DFT results

RPBE predicts that a (10-11) slab of hexagonal molybdenum phosphide has an adsorption energy of C by RPBE of 2.14 eV. RPBE predicts that NbW4 (C2/m) (remark: +0.95 eV and +0.72 eV on other faces) has an adsorption energy of C by RPBE of 0.59 eV. RPBE predicts that a (114) slab of TiPd4Zn3 (I4/mmm) has an adsorption energy of C by RPBE of 3.281 eV, an adsorption energy of CH3 by RPBE of 0.64 eV and an adsorption energy of C less that of CH3 by RPBE of 2.64 eV. RPBE gives a (100) slab of ordered Mg0.5Cd0.5SnAs2 (I-4) an adsorption energy of C by RPBE of 3.57 eV. RPBE predicts that a (301) slab of FePd8 (I4/mmm) (slab: large) has an adsorption energy of C by RPBE of 2.512 eV, an adsorption energy of CH3 by RPBE of 0.96 eV and an adsorption energy of C less that of CH3 by RPBE of 1.55 eV. RPBE predicts that a (101) slab of PrRhGe (Pnma) has an adsorption energy of C by RPBE of 2.72 eV. RPBE gives NbW5 (Cmmm) (slab: large) (remark: +0.57 eV on another face) an adsorption energy of C by RPBE of 0.91 eV. RPBE gives a (210) slab of CrCoSi (Pnma) an adsorption energy of C by RPBE of 1.94 eV. RPBE predicts that a (0001) slab of Co3Al4 (R-3m) has an adsorption energy of C by RPBE of 2.548 eV, an adsorption energy of CH3 by RPBE of 0.57 eV and an adsorption energy of C less that of CH3 by RPBE of 1.97 eV. RPBE predicts that a (0001) slab of Y2PdZn16 (R3m) has an adsorption energy of C by RPBE of 2.30 eV. RPBE gives YHf2N3 (C2/m) an adsorption energy of C by RPBE of 2.73 eV. RPBE gives a (010) slab of NdTh2N3 (Fddd) an adsorption energy of C by RPBE of 2.23 eV. RPBE gives the (110) surface of zinc-blende GeSi (F-43m) an adsorption energy of C by RPBE of 2.45 eV.